{"compound": "Al2Pt9Rh", "space_group": "P4/mmm, #123", "method": "DFT-r2SCAN", "states at the Fermi level [per eV per atom]": 0.94}
{"compound": "SrNiRhSn2", "space_group": "P4/nmm", "method": "DFT-r2SCAN", "states at the Fermi level [per eV per atom]": 0.43}